Computed values

compound & space group & system & functional & remark & result \\
\hline
rutile-structured TiO2 with Ti-site Hf substitution (1 in 8 f.u.) & - & (101) film clamped to the lattice of SnO2, space group P1, the ideal rutile cell's axes & r²SCAN+rVV10 & not checked against measurements; for one orientation of the dopants & unit-cell dimension a 4.749 angstrom; unit-cell edge length b 4.747 angstrom; cell parameter along the c axis 2.969 angstrom; cell volume per formula unit 33.42 Å^3; maximum lattice angle deviation from 90° 2.9 degrees \\
Mo(CO) adsorbed on Mo(321) & - & - & rev-vdW-DF2 & this method missed its lab check & E_f (vs. Mo(s), CH4(g), H2O(g), H2(g)) 0.83 eV \\
quartz (SiO2) & P3221, #154 & F-for-O substitution (F_O), net spin 1 μB at charge 0 and 0 μB at charge -1, in a metastable form at charge -1 & DD-r²SCAN & one charge is never the lowest (negative U) & acceptor ionization energy (-/0) 7.98 eV; (-/0) CTL below the CBM 2.60 eV \\
tetragonal (P42/nmc) Hf0.5Zr0.5O2 co-doped with La on 6.25% and Al on 6.25% of the cation sites, with compensating vacancies on 3.12% of the O sites & - & stress-free, one quasi-random Hf14Zr14La2Al2O62 cell & HSE06 & not checked against measurements; the tetragonal cell is distorted, and is tetragonal only on average & ε∞ (mean) 4.43 \\